1. orthorhombic Al₄P₃As (Pmm2), neutral As-site vacancy (VAs), 32-atom cell: DFT-HSE06 theoretical largest gap near EF 0.730 eV, theoretical E_gap (HOMO-LUMO) 0.362 eV, total spin magnetic moment of the cell 1 Bohr magnetons, maximum spin magnetic moment on a single atom 0.073 Bohr magnetons
2. Co2PdNi4 (R-3m): MACE-MPA-0 (machine-learned potential) lowest optical phonon frequency at Γ (imaginary shown as negative) 64.50 cm⁻¹
3. cubic CuBaAs (P2₁3), (001) facet, 6.6 Å film: DFT-HSE06 average nearest-neighbor distance 2.591 Å, film thickness measured between the outermost atomic centers 5.174 Å, shortest nearest-neighbor distance 2.286 Å
4. orthorhombic MoWNbTa (Cmm2), neutral Ta on the W site (TaW), 36-atom cell: DFT-r2SCAN mean radial shift ⟨Δr⟩ of the defect's first neighbours (negative if inward) 0.028 Å, maximum host-atom displacement Δr_max 0.033 Å
5. monoclinic Co₈RhTa₃ (P2/m), vanadium-on-Ta substitution (next to 12 Co), 1 in 6: DFT-r2SCAN near-Fermi-level density of states (DOS, window half-width ≈ 0.4 eV) 0.807 states/eV per atom
6. K2NbRuO6 (Fm-3m), S substituting for O, 1 in 24: DFT-r2SCAN average distance from the dopant site to its 2 nearest neighbors 2.213 Å, relative variation of the volume per atom 4.425 %
7. MgCdZnTe3, (010) film, about 9 Å thick (on the ordered crystal's own axes), with Se for the outermost Te: GAM ionization potential 5.50 eV
8. Mn3Ir (Pm-3m), (111) surface, 8.2 Å film: v2-sregTM (remark: doubtful) near-Fermi-level density of states (DOS, window half-width ≈ 0.2 eV) 1.064 states/eV per atom, spin polarization near the Fermi level -4.84 %
9. K4SnPbSe2Te2 (Pm): r2SCAN+D3(BJ) (remark: doubtful: it includes the strain energy of another functional's geometry) ΔEf -0.98 eV atom⁻¹
10. monoclinic InPtF₆ (C2/m), 2D sheet, 1 layer: PET-MAD-S 1.6 (machine-learned potential) (remark: doubtful: it includes the strain energy of another functional's geometry) ΔEf -1.91 eV atom⁻¹
11. Y₂Ge₃N₄O₃, (100)-oriented slab, about 8 Å thick (on the ordered crystal's own axes), with Sb for the outermost N: DFT-HSE06 theoretical bandgap 0.69 eV
12. PbSn2HgTe4 (P2/m): SCAN near-Fermi-level density of states (DOS, window half-width ≈ 0.4 eV) 0.363 states/eV per atom
13. monoclinic Ni₅Pt₂Co₂ (C2/m): r2SCAN+rVV10 (remark: doubtful: it includes the strain energy of another functional's geometry) ΔEf -0.06 eV atom⁻¹
14. AlCu₂Co, (112̄0)-oriented slab, about 8 Å thick, with Sn for the outermost Al: DFT-HSE06 (remark: doubtful) work function φ 4.27 eV
15. monoclinic RuCo₃Zr₃Mg (Cm): DFT-PBEsol atomic volume 15.3 Å³ per atom
16. monoclinic V₂W₂S₇Se (Cm), neutral vanadium-site vacancy (v_V) (site 1 of 2), 24-atom cell: DFT-r2SCAN (remark: doubtful: the cell, or its vacuum, may be too small for this result) near-Fermi-level density of states (DOS, window half-width ≈ 0.4 eV) 0.189 states/eV per atom, spin polarization near the Fermi level 22.56 %, total spin magnetic moment of the cell 1.05 Bohr magnetons, maximum spin magnetic moment on a single atom 0.638 Bohr magnetons